Computed values

## BaBi2Al2O7 in R32
HSE06 hybrid DFT results
calculated band gap: 4.56 eV

## NbAsO4 in Pna21
r²SCAN shifted to the HSE06 gap results
refractive index at 589 nm (along a): 2.33
refractive index at 589 nm (along b): 2.28
refractive index at 589 nm (along c): 2.22

## Ag2NbF8 in C2/m
r²SCAN+rVV10 results
log moment slope with log volume: 0.14
hydrostatic bulk modulus: 40.2 GPa

## Nb2IrAu in P4/mmm
r2SCAN meta-GGA results
interband ε2 (0.5 eV): 60
interband ε2 (0.75 eV): 48
interband ε2 (1 eV): 47
interband ε2 (1.25 eV): 40
interband ε2 (1.5 eV): 27
interband ε2 (2 eV): 23

## MgBi2 in C2/m
r²SCAN+rVV10 results
wavelength (dip in reflectance): 420 nm
reflectance (dip in reflectance): 59 %

## Ta2Nb2Pd in I4/mmm
r2SCAN meta-GGA results
interband ε2 (0.5 eV): 118
interband ε2 (0.75 eV): 65
interband ε2 (1 eV): 64
interband ε2 (1.25 eV): 49
interband ε2 (1.5 eV): 37
interband ε2 (2 eV): 29

## K2LiPu3O12 in R-3m
r²SCAN shifted to the HSE06 gap results
refractive index at long wavelengths: 2.17
electronic permittivity: 4.72
refractive index at 589 nm: 2.36
birefringence at long wavelengths: 0.195
birefringence at 589 nm: 0.365
onset of direct absorption at 1 per μm: 2.83 eV

## Sc2TeS2 in Immm
r²SCAN+rVV10 results
electron effective mass: 0.66 m_e